Calculated properties

TaMo2BC [No. 26] by LDA (remark: doubtful: it includes the strain energy of another functional's geometry) -> enthalpy of mixing ΔH_mix from the P4/mbm end members TaMo2B2 and TaMo2C2 50.84 meV/atom
Ta2Mo4B3C [Amm2] by rev-vdW-DF2 (remark: doubtful: it includes the strain energy of another functional's geometry) -> enthalpy of mixing ΔH_mix from the P4/mbm end members TaMo2B2 and TaMo2C2 43.57 meV/atom